{"formula": "monoclinic HfO₂", "case": "iridium interstitial defect (Irᵢ), M_tot = 1 μ_B at q = 0, M_tot = 0 μ_B at q = -1, metastable state at q = 0", "xc": "HISS + one-dimensional multiphonon theory with HSE06 coupling", "remark": "one charge is never the lowest (negative U); such values missed their lab check badly, and real capture can be far faster", "direct multiphonon capture cross-section at 300 K (electron capture at charge 0) [cm²]": 2.9e-18}
{"formula": "InGaZnO₄ with an amorphous structure", "case": "In atom (neighbours O at 2.10, 2.11, 2.24 and 2.42 Å; nearest metal Zn at 2.99 Å; 2.18 Å from the defect) with the most spin in its sphere at an O vacancy (charge +1; the missing O was bonded to 2 In, 1 Ga and 1 Zn; nearest metals Zn at 2.2 Å, In at 2.2 Å, In at 2.4 Å, Ga at 2.8 Å and Zn at 3.2 Å)", "xc": "HSE06 on r2SCAN geometries", "remark": "a learned potential made the glass; it may ionize in a larger cell; this form is never the stable one in HSE06", "net s spin on the atom (in its PAW sphere) [electrons]": 0.123, "net p spin on the atom (in its PAW sphere) [electrons]": 0.054, "net d spin on the atom (in its PAW sphere) [electrons]": 0.009}
{"formula": "aqueous cleavage of the B-N bond of B(OH)2-NHB(NH2)2 (a cluster model of boron nitride) by OH⁻", "case": "microsolvated by 3 extra waters, 1 mol/L etchant, associative route", "xc": "r2SCAN-D4/SMD//B3LYP-D4", "remark": "this method missed its lab check; the change with temperature is unreliable", "log10 of the Eyring rate per bond in s⁻¹ (80 °C, 1 mol/L of etchant)": 2.9}
{"formula": "zinc-blende AlP", "sg": "F-43m", "case": "As on P's site, neutral", "xc": "DFT-HSE06", "distance from As to Al (the 4 nearest Al) [Å]": 2.43, "stretching force constant between As and Al (the 4 nearest Al) [eV/Å²]": 6.6}
{"formula": "F substituting for one Al atom at a depth of 2.8 Å in Al-terminated RuAl(100)", "xc": "BEEF-vdW on rescaled rev-vdW-DF2 geometries", "remark": "the same calculation in rev-vdW-DF2 missed its lab check on pure metals", "substitution energy (F taken from gaseous HF minus ½ H2, Al returned to solid Al) [eV]": 5.58, "segregation energy (from the like site 5.8 Å deep, negative if this site is favored) [eV]": -0.22}
{"formula": "bare Rh(111)", "case": "surface Rh atom (bonded to 9 Rh, and to 2 C of the adsorbate; 0.1 Å below the adsorbate-free surface's top heavy atom; one of 2 alike) beside intact adsorbed benzotriazole, coverage 1.01 per nm²", "xc": "PBEsol ΔSCF on r2SCAN+rVV10 geometries", "remark": "its lab check passed, but had no case like this", "core-level Rh 3d5/2 binding energy (from the Fermi level, calibrated to one measured line) [eV]": 307.00, "core-level Rh 3d5/2 binding-energy shift (relative to the substrate's own line) [eV]": -0.22}
{"formula": "GaN (wurtzite), Y content 33.3% of cation sites", "case": "(0001) film, -1% biaxial strain, one Ga₃₂Y₁₆N₄₈ SQS", "xc": "r2SCAN+rVV10", "remark": "this method missed its lab check", "optical permittivity perpendicular to c": 5.99, "optical permittivity along c": 6.05}
{"formula": "a-SiO₂ with an OH site density of 4.1 sites/nm²", "case": "reaction [C2H3O2]* + MoO2Cl2 → Cl* + [C2H3O2]MoO2Cl at a full inhibitor layer of acetic acid (bound by AcOH + OH* → C2H3O2* + H2O; 3.4 per nm²), slab cell with a surface area of 1.45 nm²", "xc": "HSE06-D3(BJ)//r2SCAN+rVV10", "remark": "not checked against measurements; a higher saddle may lie on the way; an unconfirmed saddle; one patch of a glass that a learned potential made; the slab has a lower form", "transition-state energy (relative to the separated reactants) [eV]": 0.81, "activation barrier (from the adsorbed state) [eV]": 1.61}
{"formula": "hydroxylated monoclinic ZrO2(-111), with 4.5 bridging OH per nm²", "case": "bis(cyclopentadienyl)dimethylhafnium adsorbed, 1.33 nm² cell", "xc": "transition-state theory on r2SCAN+rVV10", "remark": "not checked against measurements; includes a rearrangement of the surface", "Arrhenius activation energy of molecular desorption (250 °C) [eV]": 0.95, "log10 of the prefactor of molecular desorption in s⁻¹ (250 °C)": 18.0, "log10 of the rate constant of molecular desorption in s⁻¹ (150 °C)": 6.6, "log10 of the rate constant of molecular desorption in s⁻¹ (250 °C)": 8.8, "log10 of the rate constant of molecular desorption in s⁻¹ (350 °C)": 10.3, "log10 of the rate constant of molecular desorption in s⁻¹ (450 °C)": 11.3}
{"formula": "Ga₂O₃ with an amorphous structure", "case": "Ga atom (neighbours O at 1.76, 1.85 and 1.90 Å; H at 1.56 Å; nearest metal Ga at 3.10 Å; 1.56 Å from the defect) at an O vacancy holding two H (charge +2; as one H on metal and a hydroxyl; the missing O was bonded to 4 Ga; nearest metals Ga at 1.8 Å, Ga at 2.1 Å, Ga at 2.2 Å, Ga at 2.4 Å and Ga at 3.3 Å)", "xc": "DFT-r2SCAN", "remark": "not checked against measurements; a learned potential made the glass; without the cell's charged background, about 0.2 eV higher per unit of positive charge; with the core hole its sign may differ", "initial-state Ga 1s binding-energy shift (relative to its element's mean in the defect-free film) [eV]": 0.11, "initial-state Ga 1s binding-energy shift (relative to the same atom without the defect) [eV]": 0.18}
{"formula": "single gas-phase pair of neutral P and Tl atoms", "case": "lowest electronic state found, classical scattering, repulsive part of the potential, P projectile on a stationary Tl target, lab-frame energy", "xc": "scalar-relativistic r2SCAN", "remark": "not checked against measurements", "nuclear stopping cross section (at 115 eV) [eV Å²]": 111, "nuclear stopping cross section (at 345 eV) [eV Å²]": 208, "nuclear stopping cross section (at 1152 eV) [eV Å²]": 374, "nuclear stopping cross section (at 3455 eV) [eV Å²]": 566}
{"formula": "clean Co(0001)", "case": "surface Co atom (bonded to 9 Co, and to 2 C of the adsorbate; 0.1 Å above the adsorbate-free surface's top heavy atom) beside the adsorbed product of the step aniline → NHPh* + H* (aniline dissociates at a bond to H), θ = 1.19 nm⁻²", "xc": "r2SCAN ΔSCF on r2SCAN+rVV10 geometries", "remark": "its lab check passed, but had no case like this; its calibration, in a metal, may not carry over; the product may have lower forms; about the mean of a spin-split line", "core-level Co 2p3/2 binding energy (from the Fermi level, calibrated to one measured line) [eV]": 778.37}
{"formula": "clean Mo(110)", "case": "reaction Si(nPr)(OMe)3 → SiC5H13O2* + CH2O* + H* (in which further bonds part too; Si(nPr)(OMe)3 = trimethoxy(propyl)silane), at a gas pressure of 10 Pa, in a 1.12 nm² simulation cell", "xc": "transition-state theory on rev-vdW-DF2//r2SCAN+rVV10", "remark": "this method missed its lab check on sticking probabilities; other bonds change too; with estimated vibrations", "log10 of the reverse rate constant in s⁻¹ (250 °C)": -3.5}
{"formula": "reaction of [Ru(H₂O)₆]²⁺ with SO₄²⁻ in water to give [Ru(SO₄)(H₂O)₅] and H₂O", "case": "ligand, in any protonation state: sulfate", "xc": "ωB97M-V/SMD//B3LYP-D4 with no outer waters", "remark": "this method missed its lab check; the method's mean absolute error on like measurements is 8.1 log units; a structure keeps a stray imaginary mode", "log10 of the binding constant at 25 °C": 11.5, "standard Gibbs energy of reaction at 25 °C [kJ/mol]": -65.4}
{"formula": "one potassium atom on a free-standing graphene sheet with a double-vacancy defect", "xc": "HSE06+rVV10 on r2SCAN+rVV10 geometries", "remark": "the same calculation in r2SCAN+rVV10 missed its lab check", "binding energy (at its deepest site, against the free atom, positive if bound) [eV]": 2.35, "energy relative to the free atom (at the transition state for passing through) [eV]": 4.89, "energy relative to an adatom on the pristine sheet (at its deepest site) [eV]": -1.01, "energy relative to an adatom on the pristine sheet (at the transition state for passing through) [eV]": 6.22}
{"formula": "perovskite CaTiO₃:Hf (1 Hf_Ti per 8 f.u.)", "case": "stress-free, space group P1, pseudocubic axes a ≤ b ≤ c, single domain at 0 K and fixed strain", "xc": "r2SCAN+rVV10 with PBEsol's Born charges and ε∞", "remark": "this method missed its lab check; functionals disagree on how polar it is; the cell is polar, so this may be a frozen ferroelectric's response; r2SCAN+rVV10 overestimates undoped CaTiO3's permittivity", "permittivity between fields of ±1 MV/cm (along a)": 164, "polarization induced by 1 MV/cm (along a, in the stiffer sense) [μC/cm²]": 14.04, "energy density stored at 1 MV/cm (along a, in the stiffer sense) [J/cm³]": 5.42, "polarization induced by 1 MV/cm (along a, in the softer sense) [μC/cm²]": 14.89, "energy density stored at 1 MV/cm (along a, in the softer sense) [J/cm³]": 5.42}
{"formula": "3-atom Ti cluster on the bare TiN(100) surface", "case": "most stable structure located, not reacted with the substrate", "xc": "r2SCAN+rVV10", "remark": "this method missed its lab check; its magnetic state differs between methods", "binding energy per atom against isolated adatoms (positive if bound) [eV]": 0.88, "energy to detach one atom as an isolated adatom [eV]": 1.32, "energy per atom relative to the bulk metal [eV]": 1.29, "binding energy per atom against free atoms (positive if bound) [eV]": 3.59}
{"formula": "Pca2₁ HfO₂ with 3.12% Sr on cation sites, compensated by vacancies on 1.56% of O sites", "case": "(111) epitaxial film, biaxial strain of +2%, alloy modelled by one Hf₃₁SrO₆₃ SQS, spatially uniform switching by oxygen transit through the metal planes, via Pbcm", "xc": "r2SCAN+rVV10", "remark": "not checked against measurements", "switching barrier [meV per formula unit]": 168.2, "energy of the reversed state relative to the start, with the dopants left in place [meV per formula unit]": -0.4, "spontaneous polarization (half the charge switched along c) [μC/cm²]": 69.6, "spontaneous polarization (normal to the film) [μC/cm²]": 39.6}
{"formula": "LiPdGa₂", "sg": "Fm3̄m, #225", "case": "crystal structure from r2SCAN", "xc": "DFT-HSE06", "ballistic conductance per area (across the (001) plane) [×10¹⁵ S/m²]": 0.626, "ballistic conductance per area (across the (110) plane) [×10¹⁵ S/m²]": 0.642, "ballistic conductance per area (across the (111) plane) [×10¹⁵ S/m²]": 0.670}
{"formula": "clean ruthenium (0001) versus OH-terminated amorphous SiO₂ (4.1 OH/nm²)", "case": "initial uptake of bis(cyclopentadienyl)ruthenium after the inhibitor butanal (100 Pa; a full layer wherever it stays), precursor pressure of 10 Pa", "xc": "transition-state theory on rev-vdW-DF2//r2SCAN+rVV10 (no better than guessing on published processes)", "remark": "this method missed its lab check on sticking probabilities; first steps on ideal surfaces, not a film's selectivity; one patch of a glass that a learned potential made; the slab has a lower form; this approach missed its lab check on selectivity; uptake on Ru(0001) may be too high", "log10 of the uptake rate on Ru(0001) over that on SiO2 (150 °C)": -0.3, "log10 of the uptake rate on Ru(0001) over that on SiO2 (250 °C)": -1.2, "log10 of the uptake rate on Ru(0001) over that on SiO2 (350 °C)": -1.7}
{"formula": "clean W(110)", "case": "reaction HfCl4 → HfCl3* + Cl* at a full inhibitor layer of butanal (bound by butanal → C4H7O* + ½ H2; 4.0 per nm²), less one molecule per cell,, at a gas pressure of 10 Pa, in a 1.48 nm² simulation cell", "xc": "transition-state theory on r2SCAN+rVV10", "remark": "not checked against measurements; with estimated vibrations", "log10 of the prefactor of the reaction from the adsorbed state in s⁻¹ (250 °C)": 13.1, "log10 of the rate constant of the reaction from the adsorbed state in s⁻¹ (250 °C)": 12.1}
{"formula": "clean tungsten (110) versus OH-terminated amorphous SiO₂ (4.1 OH/nm²)", "case": "initial uptake of tricarbonyl(trimethylenemethane)ruthenium after the inhibitor 3-hexyne (100 Pa; a layer with a one-molecule gap in each cell wherever it stays), precursor pressure of 10 Pa", "xc": "transition-state theory on rev-vdW-DF2//r2SCAN+rVV10 (no better than guessing on published processes)", "remark": "this method missed its lab check on sticking probabilities; first steps on ideal surfaces, not a film's selectivity; one patch of a glass that a learned potential made; the limits are for a further step that takes 1 s or no time; the reference surface relaxed to a lower form; the slab has a lower form; this approach missed its lab check on selectivity; uptake on W(110) is rough", "lower limit of log10 of the uptake rate on W(110) over that on SiO2 (250 °C)": 2.5, "lower limit of log10 of the uptake rate on W(110) over that on SiO2 (350 °C)": 1.9, "upper limit of log10 of the uptake rate on W(110) over that on SiO2 (250 °C)": 4.9, "upper limit of log10 of the uptake rate on W(110) over that on SiO2 (350 °C)": 5.9}
{"formula": "gas-phase dissociative electron attachment e⁻ + SbMe2(NCO) → SbMe(NCO)⁻ + CH3", "xc": "r2SCAN-D4//ωB97X-D3(BJ)", "remark": "not checked against measurements", "thermochemical threshold energy at 0 K [eV]": 0.93}
{"formula": "ZnO(0001) (wurtzite, hydroxylated, bridging OH 5.6/nm²)", "case": "(dimethylamino)trimethylsilane adsorbed, slab cell with a surface area of 1.08 nm²", "xc": "transition-state theory on ωB97M-V//r2SCAN+rVV10", "remark": "not checked against measurements; includes a rearrangement of the surface; the polar slab has an unscreened field", "Arrhenius activation energy of molecular desorption (250 °C) [eV]": 0.87, "log10 of the rate constant of molecular desorption in s⁻¹ (150 °C)": 8.7, "log10 of the rate constant of molecular desorption in s⁻¹ (250 °C)": 10.7, "log10 of the rate constant of molecular desorption in s⁻¹ (350 °C)": 12.0, "log10 of the rate constant of molecular desorption in s⁻¹ (450 °C)": 12.9}
{"formula": "Ge (Fd-3m) with Tl on 1.56% of the Ge sites (6.8×10²⁰ cm⁻³)", "case": "periodic array of neutral dopants, at the undoped r2SCAN lattice, no spin-orbit coupling, conduction band edge taken at L", "xc": "DFT-r2SCAN", "remark": "not checked against measurements", "shift on doping of the lowest level into which the valence band edge splits [eV]": -0.867, "spectral weight of the lowest level into which the valence band edge splits [%]": 8, "shift on doping of the second-lowest level into which the valence band edge splits [eV]": 0.159, "spectral weight of the second-lowest level into which the valence band edge splits [%]": 91}
{"formula": "[12̄10]-tilt (101̄3) symmetric grain boundary in hexagonal close-packed ruthenium", "xc": "DFT-PBEsol", "remark": "the same calculation in r2SCAN missed its lab check", "grain boundary energy [J/m²]": 0.802}
{"formula": "diamond cubic Si", "sg": "Fd-3m", "case": "interstitial Sc, charge 0, spin 3/2, about Td symmetry, nucleus: Si with 4 Si at 2.32 to 2.35 Å, 4.82 Å from the atom with the most spin, mean of 4 alike", "xc": "DD-PBE0 on HSE06 geometries", "remark": "the ground state is unsure; sensitive to the k-mesh", "net spin on the atom (in its Voronoi cell) [electrons]": 0.013}
{"formula": "Σ43 (335)[1-10] symmetric tilt grain boundary in diamond-cubic Ge", "xc": "DFT-r2SCAN", "remark": "not checked against measurements; may depend on the cell's size", "work of separation [J/m²]": 1.99}
{"formula": "SiH2Cl adsorbed on Ni/Si-terminated NiSi(111) precovered with 1.9 (Cp) per nm²", "case": "1.54 nm² cell", "xc": "r2SCAN+rVV10//rev-vdW-DF2", "remark": "the same calculation in rev-vdW-DF2 missed its lab check on clean surfaces; the clean surface's cell may differ in width", "change in adsorption energy from the clean surface (positive if weaker) [eV]": -0.05}
{"formula": "magnesium- and zirconium-codoped wurtzite AlN, with 4.17% and 4.17% of cation sites occupied, respectively", "case": "stress-free, Al₄₄Mg₂Zr₂N₄₈ SQS supercell, one configuration, monodomain", "xc": "DFT-HSE06", "remark": "the same calculation in r2SCAN+rVV10 missed its lab check", "piezoelectric constant d33 [pm/V]": 7.1, "piezoelectric constant d31 [pm/V]": -2.8, "piezoelectric constant d15 [pm/V]": -2.8, "piezoelectric constant d33,f of a clamped film (along c) [pm/V]": 5.18}
{"formula": "Ir", "sg": "Fm3̄m, #225", "case": "V solute substituting for Ir at the edge dislocation with Burgers vector 1/2⟨110⟩, b = 1/2⟨110⟩, line direction ⟨112⟩, slip plane (111), defect spacing of 9.4 Å along the line", "xc": "r2SCAN on PBEsol geometries", "remark": "this method missed its lab check in other metals", "binding energy to the dislocation (positive if they attract) [eV]": 0.28}
{"formula": "Bi_S defect in a free-standing 2H-MoS₂ monolayer", "xc": "rev-vdW-DF2", "remark": "such values missed their lab check", "transition level above valence band (+1/0) [eV]": -0.07, "transition level below conduction band (+1/0) [eV]": 1.80, "transition level relative to the vacuum level (+1/0) [eV]": -6.23, "transition level above valence band (0/-1) [eV]": 0.85, "transition level below conduction band (0/-1) [eV]": 0.88, "transition level relative to the vacuum level (0/-1) [eV]": -5.31}